Computed values

| Crystal | Space group | System | Theory | Remark | Result |
|---|---|---|---|---|---|
| Pt₂Pd | No. 139 | point defect Va_Pt⁰, 27-atom simulation cell | optB88-vdW | - | density of states within about 0.4 eV of the Fermi level 1.525 states/eV per atom |
| Pd5Au | C2/m | (100) surface, 9.0 Å film | HSE12 | - | density of states within about 0.2 eV of the Fermi level 0.862 states/eV per atom |
| Ti₆In₂N | No. 123 | - | rev-vdW-DF2 | - | density of states within about 0.4 eV of the Fermi level 1.190 states/eV per atom |
| La₄Sn₂O (100) | No. 139 | 9.6 Å thin film | DFT (r2SCAN) | - | surface energy 0.87 J/m² |
| K₂OsO₂Cl₄ | No. 139 | - | HISS | - | calculated smallest direct gap 4.279 eV |
| Ir₂CoZn | No. 160 | - | BEEF-vdW | - | density of states within about 0.2 eV of the Fermi level 0.851 states/eV per atom; mean Fermi velocity 3.428 10⁵ m/s; spin polarisation near the Fermi level -25.34 %; largest spin moment on one atom 1.739 μB |
| Ba3Ru2NiO9 | P-3m1 | Co substituting for Ru, 1 in 4 | DFT (PBEsol) | not the ground state; doubtful: the moment doesn't fit the electron count, so bands are partly filled on this k-mesh | density of states within about 0.4 eV of the Fermi level 0.485 states/eV per atom; spin polarisation near the Fermi level -2.74 %; net spin moment of the cell 6.722 μB; largest spin moment on one atom 2.606 μB |
| NiAuSn₄ (001) | No. 14 | 13.2 Å thin film | r2SCAN+rVV10 | - | work function 4.49 eV |
| CoNi₂Zn | No. 166 | - | DFT (PBEsol) | - | lowest optical phonon at the zone centre (negative if imaginary) 101.5 cm⁻¹ |
| MgHfSn₂ (101̄0) | No. 166 | 5.7 Å thin film | hybrid DFT (HSE06) | doubtful | density of states within about 0.2 eV of the Fermi level 0.421 states/eV per atom |
| PbZnTe₂ | No. 160 | - | MACE-MPA-0+D3(BJ) (machine-learned potential) | without LO-TO splitting | highest zone-center phonon 188 cm⁻¹ |
| MgY₃Pd₂CuAl₂ | No. 38 | - | vdW-DF-C09 | - | density of states within about 0.2 eV of the Fermi level 0.632 states/eV per atom |
| Ru₂CoCuAl₂ (101) | No. 123 | 8.3 Å thin film | r2SCAN+rVV10 | - | work function 4.29 eV |
| La₈Ge₅Bi | No. 82 | point defect Si_Ge (site 1 of 2), 1/10 substitution | DFT (r2SCAN) | - | density of states within about 0.4 eV of the Fermi level 0.596 states/eV per atom |
| Ru₅Ir₆Co | No. 71 | - | DFT (PBEsol) | - | formation energy -0.01 eV per atom |
| ZrWMoN₂ | No. 9 | - | HISS | - | density of states within about 0.4 eV of the Fermi level 0.234 states/eV per atom |